| Compound | Symmetry | Case | Functional | Remark | Result |
|---|---|---|---|---|---|
| W | Pm-3n | He_i defect, alternative low-energy site, He coordinated by 4 W, 1.61 Å from the nearest ideal W position | r2SCAN meta-GGA | not checked against measurements | energy above the r2SCAN ground-state configuration (He coordinated by 4 W, ZPE not included) 0.08 eV |
| RuO2 | P42/mnm | C_i defect, alternative low-energy C site with 3 O neighbours, off-lattice Ru relaxation, 1.12 Å from the closest ideal Ru position | RPBE on rescaled r2SCAN geometries | not checked against measurements; run without spin, though r2SCAN would give the crystal moments | energy above the r2SCAN ground-state configuration (C coordinated by 4 O, ZPE not included) 0.00 eV |
| VSi2 | P6222 | interstitial O, another low site, O next to 2 Si and 2 V, 1.66 Å from the nearest ideal Si site | r2SCAN+rVV10 on rescaled r2SCAN geometries | not checked against measurements | energy above the r2SCAN ground-state configuration (O coordinated by 2 Si and 2 V, ZPE not included) 0.12 eV |
| RhSi | Pnma | interstitial I, another low site, I takes a site of Si and pushes that atom out, I next to 6 Rh and 3 Si, host Si displaced off the lattice sites, 0.10 Å from the nearest ideal Si site | RPBE on rescaled r2SCAN geometries | not checked against measurements; the lowest interstitial has a host atom off its site, which may take a high barrier to reach; the small cell strains the interstitial, raising its energy | ZPE-uncorrected site energy measured from the r2SCAN-preferred iodine site (coordination of 6 Rh and 4 Si, host silicon displaced off the lattice sites) 0.04 eV |